First-principles data

monolayer MoS2 with 2.9 H per nm² adsorbed, 1.40 nm^2 surface supercell by r2SCAN+rVV10 (remark: a rebuilt layer, which a real surface needn't reach; from a provisional projection) → average ICOHP of the H-Mo bonds for added H coordinated to 2 Mo -2.07 eV, mean ICOBI per H–Mo bond, added H with 2 Mo neighbours 0.34